Computed values

r2SCAN+rVV10 predicts that SrSbSe<sub>2</sub>F (space group #14) has a magnetic moment of 0.00 μB/atom.
r²SCAN gives BaHg<sub>2</sub>Pb<sub>2</sub> (space group #139) a magnetic moment of 0.00 μB/atom.
r2SCAN+D4 gives LiBr(ClO<sub>2</sub>) (space group #12) a magnetic moment of 0.00 μB/atom.
r²SCAN predicts that BaSrNp<sub>2</sub>N<sub>6</sub> (space group #23) has a magnetic moment of 0.00 μB/atom.